{"formula": "Hf2RuAu6 intermetallic", "sg": "C2/m", "case": "(001) facet, 12.4 Å thick film", "xc": "HSE06 hybrid DFT", "work function [eV]": 4.5}
{"formula": "AgCu4 intermetallic", "sg": "C2/m", "case": "(001) facet, 12.4 Å thick film", "xc": "rev-vdW-DF2", "work function [eV]": 4.6}
{"formula": "Zr2ZnIn intermetallic", "sg": "P4/mmm", "case": "(110) facet, 4.3 Å thick film", "xc": "r2SCAN meta-GGA", "work function [eV]": 3.7}
{"formula": "hafnium titanium silicide (HfTiSi)", "sg": "P-62m", "case": "(10-10) facet, 18.0 Å thick film", "xc": "r2SCAN meta-GGA", "work function [eV]": 3.8}
{"formula": "L21 ScCu2Ga(110) slab", "case": "6.5 Å thick film", "xc": "WC", "work function [eV]": 3.7}
{"formula": "Ca6Pt5Ag intermetallic", "sg": "Cmmm", "case": "(010) facet, 7.3 Å thick film", "xc": "r2SCAN meta-GGA", "remark": "doubtful", "work function [eV]": 3.0}
{"formula": "LaPtAuGa2 intermetallic", "sg": "P4/nmm", "case": "(110) facet, 4.4 Å thick film", "xc": "GGA-PBEsol", "work function [eV]": 3.4}
{"formula": "calcium zinc germanide (CaZnGe)", "sg": "P-6m2", "case": "(11-20) facet, 6.3 Å thick film", "xc": "DFT-LDA", "work function [eV]": 3.9}